Calculated properties

S on the Ru site at the coincidence interface between RuAl(110) and O-terminated α-quartz SiO2(0001), one solute per 1.26 nm² of interface, lattice-matched at 10:6 surface cells with a 0° twist, mismatch strain of 1.1% and -1% taken up by SiO2
functional: PBEsol
remark: not checked against measurements; an idealized interface, with no sites tried inside the SiO2; the partner has distorted; the interface was relaxed in a higher electronic state
segregation energy at the most stable site, relative to a substitutional site in bulk RuAl (negative = favorable segregation): -3.62 eV